First-principles data

- Sn at the Σ3 (112)[1-10] symmetric tilt grain boundary (coherent twin) in bcc W, 1.36 solute atoms per nm²: RPBE (remark: the same calculation in r2SCAN missed its lab check) segregation energy from its most stable site in bulk W (negative if bound) (most stable site) -0.42 eV